1. clean amorphous InGaZnO4 surface, C atom (bonded to 3 H and C; 2.1 Å above the adsorbate-free surface's top heavy atom) of intact adsorbed InEt3, coverage = 0.86/nm2: PBEsol ΔSCF on r²SCAN+rVV10 geometries (remark: its lab check passed, but had no case like this; one small patch, and a learned potential made the glass; at best metastable, as a reacted form is lower) C 1s core-level binding energy (CLBE, from the surface's pre-adsorption vacuum level, aligned to one measured peak) 290.02 eV
2. SiO2 (amorphous, 4.1 surface OH per nm²), C atom (in a molecule with no bond to the surface; bonded to H, O and C) of intact adsorbed benzaldehyde, coverage = 0.69/nm2: PBEsol ΔSCF on r²SCAN+rVV10 geometries (remark: its lab check passed, but had no case like this; one small patch, and a learned potential made the glass; the surface is metastable, as it has a lower form; at best metastable, as a reacted form is lower) C 1s core-level binding energy (CLBE, from the surface's pre-adsorption vacuum level, aligned to one measured peak) 293.10 eV
3. Ru(0001) with one fcc-bound H atom per top-layer Ru atom, C atom (in C9H24NO3Si, which has no bond to the surface; bonded to 2 H, C and Si) of reacted (3-aminopropyl)triethoxysilane (turned into C9H24NO3Si (with H from the slab, with no bond to the surface)), coverage = 0.63/nm2: PBEsol ΔSCF on r²SCAN+rVV10 geometries (remark: its lab check passed, but had no case like this; other products may be lower; the hole is probably overscreened in this small cell) E_B(C 1s) (E_F = 0, calibrated to one experimental line) 285.02 eV
4. HfO2 (amorphous, 6.7 surface OH per nm²), C atom (bonded to 2 H and 2 C; 0.3 Å above the adsorbate-free surface's top heavy atom) of intact adsorbed BuSH, coverage = 0.84/nm2: PBEsol ΔSCF on r²SCAN+rVV10 geometries (remark: its lab check passed, but had no case like this; one small patch, and a learned potential made the glass) C 1s core-level binding energy (CLBE, from the surface's pre-adsorption vacuum level, aligned to one measured peak) 289.71 eV
5. hydroxylated α-Al2O3(0001), with 15.3 bridging OH per nm², C atom (in C5HF6O2, which has no bond to the surface; bonded to 3 F and C; one of 2 alike) of reacted hexafluoroacetylacetone (enol) (split into C5HF6O2 (with no bond to the surface) and H (on O)), coverage 0.73 per nm²: r²SCAN ΔSCF on r²SCAN+rVV10 geometries (remark: its lab check passed, but had no case like this; other products may be lower) C 1s core-level binding energy (CLBE, from the surface's pre-adsorption vacuum level, aligned to one measured peak) 296.51 eV
6. β-Si3N4 (0001) facet functionalized with NH2 at 6.0/nm² and NH at 6.0/nm², C atom (in C6H19HfN4; bonded to 3 H and C; one of 2 alike) of the adsorbed product of the step N-Hf(NEtMe)3* + N2H4 → N-Hf(NEtMe)2(NHNH2)* + HNEtMe (earlier: Hf(NEtMe)4 binds at N-H and loses NEtMe as HNEtMe), coverage = 0.67/nm2: HSE06 ΔSCF on r²SCAN+rVV10 geometries (remark: its lab check passed, but had no case like this; the product may have lower forms) C 1s core-level binding energy (CLBE, from the surface's pre-adsorption vacuum level, aligned to one measured peak) 288.62 eV
7. Ir(111), with a quarter layer of O in fcc hollows (2×2), C atom (bonded to 3 H and Si; C-Si 1.90 Å) of intact adsorbed SiMe4, coverage 0.98 per nm²: r²SCAN ΔSCF on r²SCAN+rVV10 geometries (remark: its lab check passed, but had no case like this) E_B(C 1s) (E_F = 0, calibrated to one experimental line) 283.08 eV
8. gaseous trimethyl(trimethylphosphine)gold (AuMe3(PMe3)), C atom (bonded to 3 H and P; one of 3 alike), free gas-phase molecule: r²SCAN ΔSCF on r²SCAN+rVV10 geometries (remark: its lab check passed, but lacked some of these elements) C 1s ionization potential (IP, relative to vacuum, aligned to one experimental line) 290.82 eV, C 1s XPS peak shift in binding energy, referenced to C with 4 bonded H neighbours in CH4 vapour -0.02 eV, C 1s binding-energy shift excluding final-state relaxation, relative to C coordinated to 4 H in gaseous CH4 1.12 eV, final-state contribution to the C 1s core-level shift relative to C bonded to 4 H in gas-phase CH4 -1.14 eV
9. Si(100)-(2×1):H,OH with one of each on every dimer and all OH along the same edge of the row, C atom (in C4F5; bonded to 2 C and F) of reacted hexafluorobutadiene (split into C4F5 (on Si) and F (on Si)), coverage = 0.85/nm2: PBEsol ΔSCF on r²SCAN+rVV10 geometries (remark: its lab check passed, but had no case like this; other products may be lower) C 1s core-level binding energy (CLBE, from the surface's pre-adsorption vacuum level, aligned to one measured peak) 292.06 eV
10. bare TiN(100), C atom (bonded to H and 2 C; one of 3 alike) of intact adsorbed benzaldehyde, coverage 0.86 per nm²: r²SCAN ΔSCF on r²SCAN+rVV10 geometries (remark: its lab check passed, but had no case like this) E_B(C 1s) (E_F = 0, calibrated to one experimental line) 284.72 eV
11. gaseous bis(bis(trimethylsilyl)amido)tin (Sn(hmds)2), C atom (bonded to 3 H and Si; one of 12 alike), free gas-phase molecule: PBEsol ΔSCF on r²SCAN+rVV10 geometries C 1s ionization potential (IP, relative to vacuum, aligned to one experimental line) 289.40 eV, C 1s XPS peak shift in binding energy, referenced to C with 4 bonded H neighbours in CH4 vapour -1.44 eV
12. Mo(110), with half a layer of O in threefold hollows (2×1), C atom (bonded to 2 H, C and Al; C-C 1.53 Å, C-Al 2.03 Å) of intact adsorbed AlEt3, coverage 0.89 per nm²: RPBE ΔSCF on r²SCAN+rVV10 geometries (remark: its lab check passed, but had no case like this; at best metastable, as a reacted form is lower) E_B(C 1s) (E_F = 0, calibrated to one experimental line) 283.07 eV